Formula  Symmetry  Case  Method  Remark  Result
HgSe2Sn  No. 8  two-dimensional (2D) nanosheet, 3 layers  PBE+D3(BJ)  -  average nearest-neighbour interatomic distance 2.648 angstrom; thickness d from the bottommost to the topmost atom 12.56 angstrom; mean spacing of neighbouring layers 4.611 angstrom
aluminum  -  (111) surface, 9.3 Å film  GGA-PBE  -  average nearest-neighbour interatomic distance 2.850 angstrom; slab thickness between the outermost nuclei 7.013 angstrom; minimum interatomic distance 2.846 angstrom
iron(II) selenide  No. 129  two-dimensional (2D) nanosheet, 1 layer  rev-vdW-DF2  doubtful  average nearest-neighbour interatomic distance 2.299 angstrom; thickness d from the bottommost to the topmost atom 2.808 angstrom; lattice constant a 3.641 angstrom
Al5Mo  No. 182  (10-10) surface, 4.2 Å film  GGA-PBEsol  -  average nearest-neighbour interatomic distance 2.633 angstrom; slab thickness between the outermost nuclei 2.958 angstrom; minimum interatomic distance 2.596 angstrom
AgLi  -  thin (10-10)-oriented layer, about 8 Å thick, with Cd for the outermost Li  GGA-PBE  -  average nearest-neighbour interatomic distance 2.773 angstrom; thickness d from the bottommost to the topmost atom 7.621 angstrom; distance from a substituted site to the nearest host atom in the film 2.935 angstrom
ordered NiGe0.5Si0.5  No. 26  (010) surface, 11.2 Å film  GGA-PBEsol  -  average nearest-neighbour interatomic distance 2.281 angstrom; slab thickness between the outermost nuclei 9.810 angstrom; minimum interatomic distance 2.216 angstrom
ThTe3  P21/m  sheet, 2 layers  r²SCAN+D3(BJ)  -  average nearest-neighbour interatomic distance 2.975 angstrom; thickness d from the bottommost to the topmost atom 17.46 angstrom; mean spacing of neighbouring layers 10.43 angstrom
PbHfS3  Pnma  (010) surface, 3.8 Å film  GGA-PBE  -  average nearest-neighbour interatomic distance 2.453 angstrom; slab thickness between the outermost nuclei 2.959 angstrom; minimum interatomic distance 2.366 angstrom
orthorhombic indium monosulfide  No. 58  (010) surface, 16.0 Å film  GGA-PBEsol  -  average nearest-neighbour interatomic distance 2.549 angstrom; slab thickness between the outermost nuclei 13.28 angstrom; minimum interatomic distance 2.525 angstrom
GeSbTi  -  thin (100)-oriented layer, about 7 Å thick, with Bi for the outermost Sb  GGA-PBEsol  -  average nearest-neighbour interatomic distance 2.691 angstrom; thickness d from the bottommost to the topmost atom 5.848 angstrom; distance from a substituted site to the nearest host atom in the film 2.974 angstrom
FeGe4Mn  No. 97  (100) surface, 5.9 Å film  GGA-PBE  -  average nearest-neighbour interatomic distance 2.452 angstrom; slab thickness between the outermost nuclei 4.374 angstrom; minimum interatomic distance 2.425 angstrom
Co2NiSi6  P-3m1  (11-20) surface, 3.8 Å film  r²SCAN  -  average nearest-neighbour interatomic distance 2.267 angstrom; slab thickness between the outermost nuclei 2.081 angstrom; minimum interatomic distance 2.248 angstrom
PtRe2RuSi2  No. 31  (100) surface, 5.9 Å film  GGA-PBEsol  -  average nearest-neighbour interatomic distance 2.407 angstrom; slab thickness between the outermost nuclei 4.538 angstrom; minimum interatomic distance 2.279 angstrom
MgO6Zn5  No. 157  (10-10) surface, 4.9 Å film  GGA-PBE  -  average nearest-neighbour interatomic distance 1.916 angstrom; slab thickness between the outermost nuclei 3.300 angstrom; minimum interatomic distance 1.880 angstrom
Al2Ca3GaSb  No. 44  (100) surface, 6.5 Å film  GGA-PBE  -  average nearest-neighbour interatomic distance 2.842 angstrom; slab thickness between the outermost nuclei 4.964 angstrom; minimum interatomic distance 2.508 angstrom
FeMnNi  No. 156  (11-20) surface, 6.1 Å film  GGA-PBEsol  doubtful: a missing or small moment may come from starting with too little spin, or none  average nearest-neighbour interatomic distance 2.283 angstrom; slab thickness between the outermost nuclei 4.721 angstrom; minimum interatomic distance 2.232 angstrom
CoRh  No. 166  (11-20) surface, 5.3 Å film  GGA-PBE  -  average nearest-neighbour interatomic distance 2.482 angstrom; slab thickness between the outermost nuclei 3.917 angstrom; minimum interatomic distance 2.440 angstrom
Th2S3-type titanium sesquioxide  -  (001) surface, 12.3 Å film  GGA-PBE  -  average nearest-neighbour interatomic distance 2.000 angstrom; slab thickness between the outermost nuclei 11.41 angstrom; minimum interatomic distance 1.857 angstrom
Al2CoNi  No. 4  (100) surface, 9.2 Å film  GGA-PBE  -  average nearest-neighbour interatomic distance 2.398 angstrom; slab thickness between the outermost nuclei 7.652 angstrom; minimum interatomic distance 2.351 angstrom
Al3Ag  Pm-3m  (111) surface, 7.0 Å film  GGA-PBEsol  -  average nearest-neighbour interatomic distance 2.845 angstrom; slab thickness between the outermost nuclei 4.748 angstrom; minimum interatomic distance 2.838 angstrom
Bi2Se4Zn  No. 166  two-dimensional (2D) nanosheet, 2 layers  PBE+D3(BJ)  -  average nearest-neighbour interatomic distance 2.775 angstrom; thickness d from the bottommost to the topmost atom 22.58 angstrom; mean spacing of neighbouring layers 12.59 angstrom
BiFeGaMn  No. 31  (100) surface, 8.2 Å film  GGA-PBEsol  -  average nearest-neighbour interatomic distance 2.504 angstrom; slab thickness between the outermost nuclei 6.913 angstrom; minimum interatomic distance 2.373 angstrom
fluorite-type cobalt disilicide  No. 225  (110) surface, 3.8 Å film  GGA-PBEsol  -  average nearest-neighbour interatomic distance 2.267 angstrom; slab thickness between the outermost nuclei 2.022 angstrom; minimum interatomic distance 2.267 angstrom
ordered SrHf0.5Ti0.5O3  No. 87  (100) surface, 5.7 Å film  GGA-PBE  -  average nearest-neighbour interatomic distance 2.021 angstrom; slab thickness between the outermost nuclei 4.777 angstrom; minimum interatomic distance 1.772 angstrom
hexagonal close-packed germanium  -  (0001) surface, 12.5 Å film  GGA-PBEsol  -  average nearest-neighbour interatomic distance 2.896 angstrom; slab thickness between the outermost nuclei 9.789 angstrom; minimum interatomic distance 2.892 angstrom
VSi2  -  (0001) film, about 8 Å thick, with Nb for the outermost V  GGA-PBE  doubtful  average nearest-neighbour interatomic distance 2.517 angstrom; thickness d from the bottommost to the topmost atom 6.497 angstrom; distance from a substituted site to the nearest host atom in the film 2.558 angstrom
In2STe2  No. 8  (010) surface, 4.3 Å film  GGA-PBE  -  average nearest-neighbour interatomic distance 2.554 angstrom; slab thickness between the outermost nuclei 3.132 angstrom; minimum interatomic distance 2.422 angstrom
SnPtSe4  P2/m  sheet, 2 layers  rVV10  -  average nearest-neighbour interatomic distance 2.604 angstrom; thickness d from the bottommost to the topmost atom 8.682 angstrom; mean spacing of neighbouring layers 5.620 angstrom
GeSc2SeTe3  No. 44  (100) surface, 8.7 Å film  GGA-PBE  -  average nearest-neighbour interatomic distance 2.708 angstrom; slab thickness between the outermost nuclei 6.678 angstrom; minimum interatomic distance 2.516 angstrom
ordered LaGa0.5Al0.5O3  No. 148  (11-20) surface, 8.1 Å film  LDA  -  average nearest-neighbour interatomic distance 1.960 angstrom; slab thickness between the outermost nuclei 7.395 angstrom; minimum interatomic distance 1.809 angstrom
ordered In0.5Ga0.5Sb0.5As0.5  No. 156  (11-20) surface, 6.4 Å film  LDA  -  average nearest-neighbour interatomic distance 2.537 angstrom; slab thickness between the outermost nuclei 5.078 angstrom; minimum interatomic distance 2.422 angstrom
polar orthorhombic zirconium dioxide  -  (100) surface, 7.9 Å film  GGA-PBEsol  -  average nearest-neighbour interatomic distance 2.013 angstrom; slab thickness between the outermost nuclei 7.145 angstrom; minimum interatomic distance 2.007 angstrom